Simulation summary

Q: What does GGA-PBEsol give for GdSH in P4/nmm?
A: The density is 6.929 g/cm³, the mean distance to the nearest neighbour is 2.485 Å, the lattice constant a is 3.770 Å, the lattice constant c is 6.418 Å and the mean distance from the H site to its 8 nearest neighbours is 2.501 Å.